Relaxed structures from a DFT study of the reaction Ta(CH3)3Cl2* → Ta(CH3)3Cl* + Cl* on Al-terminated Al3Ta(110) precovered with 3.6 CH3CH(CH2)CH3 per nm²

They can include metastable forms and reference structures, such as a clean host or a free molecule. Learned potentials proposed many of the starting structures, and made any amorphous part.

A slab (Al66C20H45Ta18), relaxed in rev-vdW-DF2 with the first 48 atoms held:
149
Lattice="10.8783 0 0 -2.7196 12.8247 0 0 0 30" pbc="T T F"
Al 1.36 2.138 6
Al 4.079 2.138 6
Al 6.799 2.138 6
Al 9.518 2.138 6
Al -1.36 6.412 6
Al 1.36 6.412 6
Al 4.079 6.412 6
Al 6.799 6.412 6
Al -1.36 10.687 6
Al 1.36 10.687 6
Al 4.079 10.687 6
Al 6.799 10.687 6
Al 0 0 7.36
Ta 2.72 0 7.36
Al 5.439 0 7.36
Ta 8.159 0 7.36
Ta 0 4.275 7.36
Al 2.72 4.275 7.36
Ta 5.439 4.275 7.36
Al 8.159 4.275 7.36
Al 0 8.55 7.36
Ta 2.72 8.55 7.36
Al 5.439 8.55 7.36
Ta 8.159 8.55 7.36
Al 1.36 2.138 8.72
Al 4.079 2.138 8.72
Al 6.799 2.138 8.72
Al 9.518 2.138 8.72
Al -1.36 6.412 8.72
Al 1.36 6.412 8.72
Al 4.079 6.412 8.72
Al 6.799 6.412 8.72
Al -1.36 10.687 8.72
Al 1.36 10.687 8.72
Al 4.079 10.687 8.72
Al 6.799 10.687 8.72
Ta 0 0 10.079
Al 2.72 0 10.079
Ta 5.439 0 10.079
Al 8.159 0 10.079
Al 0 4.275 10.079
Ta 2.72 4.275 10.079
Al 5.439 4.275 10.079
Ta 8.159 4.275 10.079
Ta 0 8.55 10.079
Al 2.72 8.55 10.079
Ta 5.439 8.55 10.079
Al 8.159 8.55 10.079
Al -1.355 6.409 11.344
Al 1.357 2.141 11.354
Al 6.793 2.134 11.366
Al 4.085 6.412 11.394
Al -1.358 10.683 11.41
Al 1.363 10.684 11.386
Al 6.801 10.69 11.391
Al 4.072 2.134 11.495
Al 9.512 2.144 11.495
Al 1.365 6.417 11.497
Al 6.808 6.402 11.496
Al 4.081 10.692 11.489
Ta 8.154 0.011 12.748
Ta 0 4.287 12.74
Ta 5.437 4.256 12.755
Ta 8.181 8.54 12.757
Ta 2.732 8.565 12.754
Ta -0.022 12.808 12.758
Al 0.022 8.517 12.949
Al 10.855 0.04 13.008
Al 8.162 4.249 12.987
Al 5.454 8.551 13.042
Al 2.711 12.801 12.984
Al 2.718 4.292 13.054
Al 1.34 2.158 13.938
Al -1.351 6.391 13.938
Al 6.789 2.127 13.967
Al 4.077 6.413 14.011
Al -1.374 10.676 14.038
Al 1.333 10.65 14.011
Al 6.82 10.707 14.009
Al 4.05 2.093 14.338
Al 6.786 6.384 14.326
Al 1.365 6.459 14.336
Al 4.091 10.676 14.31
Al 9.509 2.113 14.351
H 1.952 0.343 16.066
C 7.354 6.374 16.281
H 8.457 6.495 16.308
C 0.876 6.893 16.265
H 0.917 8 16.297
C 4.01 11.04 16.295
H 7.175 1.202 16.418
C 4.143 2.119 16.361
C 9.714 2.342 16.356
H 4.736 8.344 16.353
H 3.337 11.915 16.366
H -0.076 2.454 16.512
H 1.792 4.302 16.469
H -0.175 6.619 16.491
H 5.179 2.404 16.608
H 9.296 3.341 16.592
H 7.175 4.253 16.625
H 4.851 5.208 16.648
H 5.005 11.417 16.6
H 3.535 2.996 16.652
H 6.976 7.327 16.702
H 4.287 0.02 16.876
H 2.615 9.507 16.909
H 9.447 0.282 16.963
C 2.235 0.607 17.097
H 2.823 6.509 17.107
C 3.726 0.913 17.216
C 6.972 5.191 17.181
C 9.161 1.291 17.328
C 4.608 8.834 17.334
C 3.568 9.948 17.27
C 7.64 1.357 17.408
H 1.648 1.489 17.4
C 1.59 4.781 17.442
C 1.767 6.296 17.363
C 5.49 5.207 17.547
H 5.589 9.245 17.634
H 0.552 4.531 17.718
H -0.78 12.592 17.748
H 7.321 2.342 17.785
H 7.233 0.586 18.078
H 5.215 4.326 18.146
H 5.252 6.106 18.136
H 4.329 8.063 18.066
H 2.259 4.332 18.194
H 8.899 5.111 18.221
C 7.826 5.182 18.456
C 4.074 1.161 18.692
H -0.04 1.377 18.743
C 9.743 1.462 18.74
C 1.472 6.934 18.725
H 1.587 8.027 18.689
C 3.322 10.526 18.67
H 2.54 11.299 18.652
H 5.146 1.361 18.829
H 7.667 6.114 19.025
H 0.435 6.716 19.03
H 3.518 2.037 19.067
H 9.479 2.453 19.143
H 7.564 4.337 19.114
H 4.244 10.989 19.058
H 3.802 0.299 19.322
H 9.341 0.7 19.428
H 3.015 9.744 19.383
H 2.144 6.542 19.507
